Benchmark for NbRuSi (Ima2)

### Band gap
| source | value | notes |
|---|---|---|
| DFT-r2SCAN | 0.00 eV | calculated |
| DFT-PBE | 0.00 eV | calculated |
| lab | 0 eV | TiFeSi type, oI36, a metal, no gap |